Simulation summary

compound & space group & system & theory & remark & result \\
\hline
NbS2 & P63/mmc & - & r2SCAN+D3(BJ) & - & volume per atom 19.1 Å³ per atom \\
MgCuAgZn6 & Cm & +0.75% biaxial strain in the (010) plane & DFT-r2SCAN & - & near-Fermi-level density of states (DOS, window half-width ≈ 0.2 eV) 0.251 states/eV per atom; E(ε) − E(0) 0.746 meV per atom; average in-plane stress (tensile positive) 0.948 GPa \\
Mg$_5$NbO$_6$ (magnesium niobium oxide) & C2/m & - & DFT-r2SCAN & doubtful: a missing or small moment may come from starting with too little spin, or none & mean distance d$_{avg}$ of the 6 nearest atoms from the Nb site 2.231 Å \\
ordered Cd$_{0.75}$Zn$_{0.25}$Se & R3m & - & evGW0@PBEsol & - & theoretical direct band gap 1.389 eV \\